Calculated properties

Q: What does HSE06 give for ZrVCu2Ga4 in P4mm (uniaxially strained by +1.5% along [100])?
A: The calculated E_gap is 0.00 eV.

Q: What does HSE06 give for Ni6Mn5Fe in C2/m (remark: doubtful: it relaxed to a cell whose proportions differ from the given one's by over 8%)?
A: The net magnetic moment μ is 2.36 μB/atom.

Task: estimate the HSE06 result for Cs2PbF2Cl4 in I4/mmm.
Answer: a-axis lattice constant 7.267 Å, c 10.66 Å, D_calc 3.850 g/cc and mean nearest-neighbour distance 2.630 Å

Q: What does vdW-DF3-opt1 give for hexagonal SrNiO3?
A: The volume is 11.7 Å3/atom.

Q: What does r²SCAN give for Ni3Ga in I4/mmm?
A: The ΔEf is -0.26 eV/atom.

Task: estimate the LDA result for Cr5B3 in I4/mcm (+1.5% equibiaxial strain in (001), other strain components zero).
Answer: DOS within ~0.4 eV of EF 0.850 states/eV per atom

Task: estimate the HSE06 result for Mg3S2Te in Immm.
Answer: calculated E_gap 1.62 eV

Task: estimate the r²SCAN result for ZrMo2SnSe8 in P2/m (at 4 GPa).
Answer: DOS within ~0.4 eV of EF 0.363 states/eV per atom

Task: estimate the optB88-vdW result for GaBPAs in R3m (-1.2% (0001) biaxial strain).
Answer: calculated lowest direct bandgap 1.237 eV

Q: What does rev-vdW-DF2 give for Ge4SeS3 in Pm (ordering with Pm symmetry, 33% of pairs unlike)?
A: The energy relative to the Cm ordering is -0.039 meV per atom.

Task: estimate the HSE06 result for Mg6MnAs2 in P-62c (remark: not the ground state).
Answer: calculated E_gap 0.00 eV

Q: What does PBEsol give for Cd3Be2Se4Te in R3m?
A: The bulk modulus is 54 GPa.